{"formula": "tetragonal Mo6TaTi", "sg": "P4/mmm, No. 123", "case": "+3% uniaxial strain along [100], other dimensions held", "xc": "PBE", "theoretical band gap [eV]": 0.00}
{"formula": "SnSSe", "case": "atomically thin sheet", "xc": "HSE06@PBE", "theoretical band gap [eV]": 1.59}
{"formula": "cubic AlCoMnNb", "sg": "F-43m, No. 216", "xc": "r²SCAN", "theoretical band gap [eV]": 0.43}
{"formula": "orthorhombic Al3InP2As2", "sg": "Pmm2, No. 25", "case": "+1.6% uniaxial strain along [100]", "xc": "PBEsol+D3", "theoretical band gap [eV]": 1.24}